First-principles data

Formula  Case  Functional  Remark  Pd 3d5/2 core-level binding energy relative to E$_{F}$ (calibrated against one experimental peak) [eV]  Palladium 3d5/2 core-electron binding energy shift (ΔCEBE) from the same level in the substrate [eV]
clean Pd(111) surface  surface Pd atom (bonded to H and 9 Pd; level with the adsorbate-free surface's top heavy atom; one of 6 alike) beside reacted SiH3(NiPr2) (split into C6H14NSi (on Pd) and 3 × H (on Pd)), coverage 0.95 × 10¹⁴ cm⁻²  PBEsol ΔSCF on r²SCAN+rVV10 geometries  its lab check passed, but had no case like this; other products may be lower  335.07  -0.02